the gas-phase dissociative ionization e⁻ + Pd(allyl)H → PdH⁺ + allyl + 2 e⁻ was studied in PBE0-D3(BJ)//ωB97X-D3(BJ) (remark: not checked against measurements), where its E_th (thermochemical, 0 K) equals 10.78 eV.

the gas-phase dissociative electron attachment e⁻ + AsF → As + F⁻ was studied in B2GP-PLYP-D3(BJ)//ωB97X-D3(BJ) (remark: not checked against measurements), where its E_th (thermochemical, 0 K) equals 0.82 eV.

the gas-phase EI fragmentation GaHBr + e⁻ → [GaBr]⁺ + H + 2e⁻ was studied in r2SCAN-D4//ωB97X-D3(BJ) (remark: not checked against measurements), where its E_th (thermochemical, 0 K) equals 10.69 eV.

Within ωB97M-V//ωB97X-D3(BJ), the gas-phase dissociative electron attachment e⁻ + Zn(NMe2)2 → Zn(NMe2) + NMe2⁻ (remark: not checked against measurements) is found to have an E_th (thermochemical, 0 K) of 2.50 eV.

the gas-phase dissociative electron attachment e⁻ + Mg(NH2)(NEt2) → Mg(NH2)⁻ + NEt2 was studied in ωB97M-V//ωB97X-D3(BJ) (remark: not checked against measurements), where its E_th (thermochemical, 0 K) equals 2.02 eV.

the gas-phase dissociative ionization e⁻ + BHMe2 → BHMe + CH3⁺ + 2 e⁻ was studied in PBE0-D3(BJ)//ωB97X-D3(BJ) (remark: not checked against measurements), where its E_th (thermochemical, 0 K) equals 14.35 eV.

Within CCSD(T)//ωB97X-D3(BJ), dissociative ionization of gaseous WOCl2 into WOCl + Cl⁺ + 2 e⁻ by electron impact (remark: not checked against measurements; some of this molecule's thresholds have a large triples correction; a ground state's spin is unsure) is found to have an E_th (thermochemical, 0 K) of 17.48 eV.

the gas-phase ion-pair formation e⁻ + GeCl2(OMe2) → GeCl2⁻ + Me2O⁺ + e⁻ was studied in r2SCAN-D4//ωB97X-D3(BJ) (remark: not checked against measurements), where its E_th (thermochemical, 0 K) equals 8.62 eV.

dissociative electron attachment to gas-phase SiFClI yielding SiFCl⁻ + I was studied in ωB97M-V//ωB97X-D3(BJ) (remark: not checked against measurements), where its E_th (thermochemical, 0 K) equals 0.40 eV.

Within r2SCAN-D4//ωB97X-D3(BJ), dissociative electron attachment to gas-phase SrBr2 yielding SrBr⁻ + Br (remark: not checked against measurements) is found to have an E_th (thermochemical, 0 K) of 3.33 eV.

the gas-phase dissociative ionization e⁻ + Nb(NtBu)(NEt2) → Nb(NEt2) + NtBu⁺ (rearranged) + 2 e⁻ was studied in r2SCAN-D4//ωB97X-D3(BJ) (remark: not checked against measurements; a ground state's spin is unsure), where its E_th (thermochemical, 0 K) equals 10.85 eV.

the gas-phase dissociative ionization e⁻ + Si(GeH3)(OMe)3 → Si(OMe)3⁺ + GeH3 + 2 e⁻ was studied in ωB97M-V//ωB97X-D3(BJ) (remark: not checked against measurements), where its E_th (thermochemical, 0 K) equals 9.29 eV.

Within ωB97M-V//ωB97X-D3(BJ), the gas-phase dissociative electron attachment e⁻ + Al(EtCp)Me2 → AlMe2 + EtCp⁻ (remark: not checked against measurements) is found to have an E_th (thermochemical, 0 K) of 1.82 eV.

the gas-phase dissociative ionization e⁻ + Se(iPr)Cl → SeCl⁺ + iPr + 2 e⁻ was studied in CCSD(T)//ωB97X-D3(BJ) (remark: not checked against measurements), where its E_th (thermochemical, 0 K) equals 11.93 eV.

the gas-phase dissociative ionization e⁻ + n-C3F7OCF=CF2 → CF2OCFCF2⁺ + C2F5 + 2 e⁻ (parent molecule: perfluoro(propyl vinyl ether)) was studied in ωB97M-V//ωB97X-D3(BJ), where its E_th (thermochemical, 0 K) equals 11.86 eV.

Within r2SCAN-D4//ωB97X-D3(BJ), the gas-phase ion-pair formation e⁻ + Rh(EtCp)(CO)2 → Rh(CO)2⁺ + EtCp⁻ + e⁻ (remark: not checked against measurements; a ground state's spin is unsure) is found to have an E_th (thermochemical, 0 K) of 10.14 eV.